Calculated properties

r2SCAN+rVV10 gives PbGe3Br8 (R-3m) an avg. Bader charge (Pb) of 1.17 e, an avg. Bader charge (Ge) of 1.00 e and an avg. Bader charge (Br) of -0.52 e.

DFT-r2SCAN predicts that Au2F5 (P-1) has an avg. Bader charge (Au) of 1.42 e and an avg. Bader charge (F) of -0.57 e.